Simulation summary

[AM05] Pt4SrBa8 (P-1), neutral C interstitial (C_i), 26-atom cell: DOS within ~0.4 eV of EF = 0.589 states/eV per atom
[MACE-MPA-0 (machine-learned potential)] Al6Ni3CoRu2 (P3m1), neutral Al-on-Ni antisite defect (Al_Ni) (site 1 of 3), 36-atom cell, from the pure elements: energy of formation = 1.58 eV
[HSE] Rh4NiZn, (100) film, about 13 Å thick (on the ordered crystal's own axes), with Fe for the outermost Ni: DOS within ~0.2 eV of EF = 0.428 states/eV per atom, spin polarization near EF = -31.91 %, largest single-site spin moment (m_max) = 3.645 Bohr magnetons
[LDA] Pt4NiAl2Co3 (Amm2): net spin moment = 0.52 μB per atom